Calculated properties

Formula  Case  Method  Remark  Result
substitutional Nb at the Hf site in an amorphous HfO₂ stack between TiN(001) electrodes  2.1 Å from the electrode's outer plane at interface 1, at a site bonded to 1 N + 5 O, 8.6×10¹³ per cm²  r2SCAN  one site in one model; not checked against measurements  formation energy at the electrode's Fermi level (against bcc Nb and hcp Hf) 2.55 eV
amorphous HfO₂ surface with F at an areal density of 6.7 atoms/nm²  C atom (bonded to 3 H and Al, and to Hf of the surface) of intact adsorbed AlMe3, coverage 0.84 per nm²  HSE06 ΔSCF on r2SCAN+rVV10 geometries  not checked against measurements; one small patch, and a learned potential made the glass; the surface is metastable, as it has a lower form  core-level C 1s binding-energy shift (relative to C bonded to 3 H and Al in gaseous AlMe3) -0.24 eV
β-Si3N4(0001) with 6.0 Si-H and 6.0 NH per nm²  O atom (in OH; bonded to H, and to Si of the surface; donating an H bond to N) of reacted O3 (split into OH (with H from the slab, on Si), O (on Si) and O (on N)), coverage 0.67 per nm²  HSE06 ΔSCF on r2SCAN+rVV10 geometries  not checked against measurements; other products may be lower  core-level O 1s binding-energy shift (relative to O bonded to O in gaseous O3) -5.26 eV
adlayer of NiCp on Al-terminated NiAl(100)  1.0 nm² cell  rev-vdW-DF2  -  work function (1.0 per nm²) 3.70 eV; mean Bader charge per adsorbate (1.0 per nm²) -1.40 e; work function (2.0 per nm²) 3.50 eV; mean Bader charge per adsorbate (2.0 per nm²) -1.44 e; work function (3.0 per nm²) 3.40 eV; mean Bader charge per adsorbate (3.0 per nm²) -1.42 e
hydroxylated α-cristobalite SiO₂(101) (single silanols, 4.9 OH/nm²)  reaction O-SiF3* + H2O → O-SiF2(OH)* + HF (co-reactant's ligand exchange; following O-H* + SiF4 → O-SiF3* + HF; the grafted Si is bonded to one O of the surface), 1.63 nm² cell  transition-state theory on RPBE//r2SCAN+rVV10  r2SCAN+rVV10 missed its lab check on barriers; a higher saddle may lie on the way  log10 of the rate of crossing the barrier in s⁻¹ (from the gas at 1 Torr, per free site, 100 °C) -9.1; log10 of the rate of crossing the barrier in s⁻¹ (from the gas at 1 Torr, per free site, 200 °C) -7.1; log10 of the rate of crossing the barrier in s⁻¹ (from the gas at 1 Torr, per free site, 300 °C) -5.8; log10 of the rate of crossing the barrier in s⁻¹ (from the gas at 1 Torr, per free site, 400 °C) -4.9; log10 of the rate constant of crossing the barrier in s⁻¹ (from the adsorbed state, 100 °C) -2.6; log10 of the rate constant of crossing the barrier in s⁻¹ (from the adsorbed state, 200 °C) 0.2
bare Ta(110) surface  Ga atom (in CH3Ga; bonded to C, and to 3 Ta of the surface) of reacted GaMe3 (split into CH3Ga (on Ta) and 2 × CH3 (on Ta)), coverage 0.81 per nm²  r2SCAN ΔSCF on r2SCAN+rVV10 geometries  not checked against measurements; other products may be lower  core-level Ga 2p3/2 binding-energy shift (relative to Ga bonded to 3 C in gaseous GaMe3, after adding the adsorbate-free surface's work function) -2.30 eV; initial-state part of the Ga 2p3/2 shift (relative to Ga bonded to 3 C in gaseous GaMe3, after adding the adsorbate-free surface's work function) 1.34 eV; final-state (screening) part of the Ga 2p3/2 shift (relative to Ga bonded to 3 C in gaseous GaMe3, after adding the adsorbate-free surface's work function) -3.64 eV
amorphous In-Ga mixed oxide with a molar In-to-Ga ratio of 1:1  O atom (bonded to 3 In; 2.88 Å from the defect) at an O vacancy holding one H (charge -1; as H on metal; the missing O was bonded to 2 In and 2 Ga; nearest metals Ga at 2.3 Å, In at 2.3 Å, Ga at 2.5 Å, In at 2.7 Å and Ga at 2.8 Å)  HSE06 on r2SCAN geometries  such values missed their lab check; a learned potential made the glass; it may ionize in a larger cell; metals trap two of the electrons, and in HSE06 such forms are almost never as stable as charge +1  quadrupole coupling C_Q of ¹⁷O 5.11 MHz
subsurface interstitial H under the Ni-terminated δ-Ni₂Si(100) surface  axes b < a < c, the most weakly bound atom of an adsorbed layer of 9.6 H atoms/nm² (5 per cell), with the others left on the surface, most stable site up to 2.15 Å deep  rev-vdW-DF2  -  vibrational frequency of H in the fixed host (lowest of three modes) 451 cm⁻¹; vibrational frequency of H in the fixed host (middle of three modes) 882 cm⁻¹; vibrational frequency of H in the fixed host (highest of three modes) 1107 cm⁻¹